DFT results

Ga3Al3P4N2 in P3m1, -3.6% biaxial strain in the (11-20) plane by hybrid DFT (HSE06) -> a 3.537 Å, lattice constant c 17.35 Å, mass per unit volume 3.788 g/cm^3, mean nearest-neighbor separation 2.100 Å, shortest center-to-vertex distance in the P coordination polyhedron 2.233 Å, longest P–neighbour distance in the first coordination sphere 2.294 Å
Ni₂Ir₃Mo₅ in Cm, monoclinic, at p = 10 GPa by DFT (r2SCAN) -> a 9.971 Å, b-axis length 2.688 Å, lattice constant c 10.25 Å, mass per unit volume 14.23 g/cm^3, mean nearest-neighbor separation 2.586 Å, avg. NN distance at the Ir site (12 neighbors) 2.685 Å